| Formula | Case | Method | Computed widest gap near the Fermi level [eV] | Computed gap between filled and empty levels [eV] |
|---|---|---|---|---|
| Hf2PtSe3Te3 | Br substituting for Se (site 2 of 3) in a sheet, 1 in 9 | HSE | 0.840 | 0.000 |
| langasite-type Ca3Ga3Si2TaO14 | Se atom occupying an O lattice site (SeO) (next to 1 Ga and 1 Ta), substituted fraction x = 1/28 | DD-r2SCANH | 5.691 | 5.691 |